First-principles data

1. SnS (dopant: Na, doping density: 10^20.2/cm³, growth: 550 °C at anion share 1): VASP (PBEsol with hybrid band edges) (remark: in holes, at the solubility limit) log₁₀(doping limit/cm⁻³) 20.32